Computed values

| Crystal | Case | Theory | Remark | Apparent activation barrier, referenced to the gas-phase reactant [eV] |
|---|---|---|---|---|
| decomposition of surface-bound N2H4 to surface-bound NH2NH and H on Ir(111) with 2.9 coadsorbed PF3 per nm² | surface cell area 1.03 nm² | RPBE//rev-vdW-DF2 | any barrier to entering the layer is left out | 0.08 |
| reaction Rh(C2H4)2(acac)* → Rh(C2H4)2* + acac* on Rh(111) precovered with 10.2 H per nm² | 1.57 nm² cell, acac: acetylacetonate | rev-vdW-DF2 | this method missed its lab check on clean surfaces' barriers; any barrier to entering the layer is left out | -1.61 |